DFT results

r2SCAN predicts that V at the (11-21)[1-100] symmetric tilt grain boundary in hcp Ru (substituting for Ru 0.7 Å from the boundary plane, one solute atom per 0.84 nm²) (remark: this method missed its lab check) has a segregation energy from a substitutional site in bulk Ru (negative if bound) of -0.32 eV.